First-principles data

At the BLYP level, a slab cut parallel to the (110) plane of Pd$_{2}$AgSb (thickness ≈ 9 Å, indices referred to the ordered cell, Li substituted for the outermost Ag) shows a WF of 3.7 eV.
At the HSE06 level, the (110) Ta$_{3}$WMo$_{2}$ surface (P4/mmm, no. 123) (film thickness 6.8 Å) shows a WF of 4.8 eV.
In experiments on Cr (Im-3m), the work function is 4.6 eV (clean surface). According to r²SCAN, the (311) α-chromium metal surface (film thickness 3.8 Å) (remark: doubtful) has a WF of 3.8 eV.
At the r²SCAN level, the (111) Pd$_{6}$BBi$_{2}$ surface (Fm-3m, no. 225) (film thickness 19.3 Å) shows a WF of 4.5 eV.
At the HSE06 level, a slab cut parallel to the (10-11) plane of HfB$_{2}$ (hafnium diboride) (thickness ≈ 15 Å, Ti substituted for the outermost Hf) shows a WF of 4.7 eV.
At the r²SCAN level, a slab cut parallel to the (010) plane of ScHfAu$_{4}$ (film thickness ca. 9 Å, Miller indices {100} in the underlying tetragonal lattice, Pt substitution at the outermost Au positions) shows a WF of 4.2 eV.
At the GGA-PBEsol level, the (110) AgCu$_{5}$Zn$_{4}$ surface (P4/mmm, no. 123) (film thickness 4.2 Å) (remark: doubtful: the cells may differ in a second way, such as a distortion that only some of them made, so their differences needn't come from the stated change) shows a WF of 4.5 eV.
According to GGA-PBEsol, the (110) surface of Y5Pd4Ga (P4/mmm) (9.8 Å film) has a WF of 3.3 eV.